Calculated properties

At the DFT (r2SCAN) level, CuSrP [P6_3/mmc] shows a N(E) within ~0.2 eV of E_F of 0.067 states/eV per atom.

According to MGGAC, In6ZrAl [P4/mmm] (using the MgZrIn6 cell parameters) has a N(E) within ~0.2 eV of E_F of 0.355 states/eV per atom.

According to r2SCAN+SOC, WMnNiAl [F-43m] has a N(E) within ~0.2 eV of E_F of 1.055 states/eV per atom and a mean Fermi speed of 2.617 10⁵ m/s.

According to hybrid DFT (HSE06), Ta2Al3 [C2/m] has a N(E) within ~0.2 eV of E_F of 0.294 states/eV per atom.

According to TM, Sn2ZnY [P4/nmm] ((001)-plane biaxial strain: +1%) has a N(E) within ~0.2 eV of E_F of 0.415 states/eV per atom.

According to WC, TiPdIrAu [I-4m2] (on the lattice of TiPdNiAu) has a N(E) within ~0.2 eV of E_F of 0.493 states/eV per atom and a mean Fermi speed of 4.293 10⁵ m/s.

According to OFR2, SnAlV6 [Pm-3] has a N(E) within ~0.2 eV of E_F of 1.770 states/eV per atom.

At the mTASK level, Al3Co4Mo [P4/mmm] shows a N(E) within ~0.2 eV of E_F of 0.353 states/eV per atom, a near-E_F spin polarization of 58.59 % and a maximum atom-resolved spin moment of 1.010 μ_B.